Calculated properties

| Compound | System | Method | Remark | Result |
|---|---|---|---|---|
| β-Si3N4(0001) with 6.0 OH and 6.0 NH per nm² | etch step (*N)2(*NH)SiF + HF(g) + HF(g) → (*N)2SiF2···*NH2 + HF(g) (HF adding across the Si-N back bond (to *NH), with a second HF as the proton's relay), 1.50 nm² cell | transition-state theory on RPBE//r²SCAN+rVV10 | r2SCAN+rVV10 missed its lab check on barriers; a higher saddle may lie on the way; the products lie above the transition state; the surface is metastable, as it has a lower form | log10(k/s⁻¹) for barrier crossing from the adsorbed state at 25 °C -5.5; log10(k/s⁻¹) for barrier crossing from the adsorbed state at 250 °C 1.9; log10(k/s⁻¹) for barrier crossing from the adsorbed state at 600 °C 5.8 |
| low-cristobalite SiO₂(101) with 4.9 single silanol groups per square nanometre | reaction O-V(NMe2)3* + H2O → O-V(NMe2)2(OH)* + HNMe2 (co-reactant's ligand exchange; following O-H* + V(NMe2)4 → O-V(NMe2)3* + HNMe2; the grafted V is bonded to one O of the surface), in-plane supercell area 1.63 nm² | transition-state theory on ωB97M-V//r²SCAN+rVV10 with a CCSD(T) cluster correction | r2SCAN+rVV10 missed its lab check on barriers; the products lie above the transition state; the reference surface isn't in its lowest form; the reference surface relaxed to a lower form | log10(k/s⁻¹) from the adsorbed state at 300 °C 9.5; log10(k/s⁻¹) from the adsorbed state at 400 °C 9.9 |
| α-phase Al₂O₃(0001) surface after hydroxylation, with an areal density of bridging OH of 15.3 nm⁻² | reaction Co(CO)3(NO) → Co(CO)2(NO)* + CO (neutral ligand's displacement), in-plane supercell area 1.37 nm² | transition-state theory on ωB97M-V//r²SCAN+rVV10 | not checked against measurements; its electronic state is in doubt | log10(k/s⁻¹) from the adsorbed state at 300 °C 3.2; log10(k/s⁻¹) from the adsorbed state at 400 °C 4.8 |